[RPBE//rev-vdW-DF2] reaction Ru(Me-amd)2(CO)2* → Ru(CH3NC(CH2)NCH3)(Me-amd)(CO)2* + H* on Ru(10-11), Me-amd: N,N'-dimethylacetamidinate: activation energy from the adsorbed reactant = 0.39 eV, Ea,app (from the gas-phase reactant) = -0.91 eV
[optB88-vdW//rev-vdW-DF2] NCCN* → 2 CN* on Mo(110) (remark: the same calculation in rev-vdW-DF2 missed its lab check): activation energy from the adsorbed reactant = 0.40 eV
[RPBE//rev-vdW-DF2] CHCHCCCHC* fragmentation step giving CHCHC* + CCHC* on an Ir(211) slab: activation energy from the adsorbed reactant = 1.33 eV
[RPBE//rev-vdW-DF2] the reaction RhCl2* → RhCl* + Cl* on Rh(111): activation energy from the adsorbed reactant = 0.29 eV